Calculated properties

| Crystal | Symmetry | Theory | Remark | Result |
|---|---|---|---|---|
| D03 triiron silicide (110) | - | r2SCAN | - | surface energy 2.13 J/m2 |
| Bi2Cs2Pd (110) | Cmcm | r2SCAN | - | surface energy 0.16 J/m2 |
| Li4Ni3O16Sb2Sn3 | Cm | LDA+U, by the generalised Bloch theorem | - | spin-spiral energy gain over the lowest collinear state from the generalized Bloch theorem 0.6 meV per magnetic atom; spin-spiral modulation wavelength with generalized Bloch boundary conditions 8 Å |
| orthorhombic CaO3V | - | a test of r2SCAN's magnetic order (no splitting calculated) | not an altermagnet | average altermagnetic spin splitting (HSE06) 0.000 eV |
| ordered Hg0.2Cd0.8S | I-4 | HSE06 | - | theoretical band gap 1.77 eV |
| hauerite (MnS2) | Pa-3 | r2SCAN | - | net magnetization 0.00 μB/atom |
| Sn2Te3 | P-31m | r2SCAN+rVV10 | - | net magnetization 0.00 μB/atom |
| Al4As4CdSe | R3m | HSE06 | - | theoretical direct gap E_g^dir 2.42 eV |
| Ba2BeN2 | I4/mmm | HSE06 | - | theoretical direct gap E_g^dir 1.71 eV; theoretical band gap with SOC 1.65 eV |
| BaCaO9P2V | P2_1/c | r2SCAN+U | the magnetic order is undecided | max. atomic moment 0.72 μB; μ_0M 0.06 T; energy of the lowest non-ferromagnetic order relative to the ferromagnetic state 0.0 meV per magnetic atom |
| CsLiZnO2 | C2/c | r2SCAN | - | net magnetization 0.00 μB/atom |
| IrNi4 (110) | I4/m | r2SCAN | - | surface energy 2.54 J/m2 |